{"compound": "otherwise H-passivated Si(001)-2×1 surface", "system": "reaction SiH3Cl(g) → SiH2Cl* + H* (dissociative adsorption; SiH2Cl goes to the Ge atom and H to the Si atom) at the two atoms of one dimer (bare Si and bare Ge), surface supercell of 2.36 nm²", "method": "r²SCAN+rVV10", "zero-point correction to E_a from the adsorbed state [eV]": -0.02, "ZPE correction to the apparent activation barrier, measured from the separated reactants [eV]": 0.00, "change in the pre-reaction adsorption energy on including ZPE [eV]": 0.02, "ΔE_ZPE of the product state, referenced to the separated reactants [eV]": 0.04}
{"compound": "amorphous SiO2 with 4.1 OH per nm²", "system": "etch step (*O)3SiF + Cl2(g) → (*O)2SiClF + *OCl (Cl2 breaking the Si-O back bond), at the Si that starts bonded to F at 1.58, O at 1.60, O at 1.61 and O at 1.63 Å, whose 1.63 Å bond breaks, 1.45 nm² cell", "method": "r²SCAN+rVV10", "remark": "one patch of a glass that a learned potential made; one site of one small amorphous model; the reference surface relaxed to a lower form; the surface is metastable, as it has a lower form", "ZPE(TS) − ZPE(adsorbed reactant) [eV]": -0.03, "change in zero-point energy from the separated reactants to the transition state [eV]": -0.01, "ZPE(adsorbed reactant state) − ZPE(separated reactants) [eV]": 0.02, "vibrational zero-point correction to the product energy with respect to the infinitely separated reactants [eV]": 0.00}
{"compound": "otherwise clean Si(001)-2×1, calculated in a cell of four dimers", "system": "reaction H* + H* → H2(g) (recombinative desorption) at neighbouring atoms of two dimers in one row (Si-H and Si-H), surface supercell of 1.18 nm²", "method": "r²SCAN+rVV10", "remark": "a bare dimer is flat rather than buckled in some state; an unconfirmed saddle", "zero-point correction to the activation barrier [eV]": -0.10}
{"compound": "Ge(100)-(2×1), with one Cl on each dimer atom", "system": "etch step (*Ge)GeCl3 + Cl(g) → *Ge• + GeCl4(g) (Cl• breaking the last Ge-Ge back bond; once the site has reacted with 2 Cl2), 1.28 nm² cell", "method": "r²SCAN+rVV10", "remark": "includes the strain of a crowded layer", "zero-point vibrational energy correction to the barrier from the adsorbed state [eV]": -0.01}
{"compound": "beta-Si3N4 (0001) surface, 6.0 NH2/nm² + 6.0 NH/nm²", "system": "reaction N-MoF5* + N2H4 → N-MoF4(NHNH2)* + HF (co-reactant's ligand exchange; following N-H* + MoF6 → N-MoF5* + HF; the grafted Mo is bonded to one N of the surface; one surface proton has also moved), surface supercell of 1.50 nm²", "method": "r²SCAN+rVV10", "remark": "the saddle covers only a later part of the step", "zero-point correction to E_a from the adsorbed state [eV]": -0.14, "ZPE correction to the apparent activation barrier, measured from the separated reactants [eV]": -0.01}
{"compound": "unpassivated W(110) surface", "system": "reaction Mo(CO)6 → Mo(CO)5* + CO* (dissociative adsorption), surface supercell of 1.13 nm²", "method": "r²SCAN+rVV10", "zero-point correction to E_a from the adsorbed state [eV]": -0.02, "ZPE correction to the apparent activation barrier, measured from the separated reactants [eV]": -0.12, "change in the pre-reaction adsorption energy on including ZPE [eV]": -0.10, "ΔE_ZPE of the product state, referenced to the separated reactants [eV]": -0.09}
{"compound": "Mo(110) with a terrace F density of 3.6 per nm²", "system": "etch step *MoF3 + *F → MoF4(g) (the Mo is an adatom, and takes F from the terrace), cell area 1.12 nm²", "method": "r²SCAN+rVV10", "remark": "a structure isn't fully relaxed", "zero-point correction to the activation barrier [eV]": -0.01}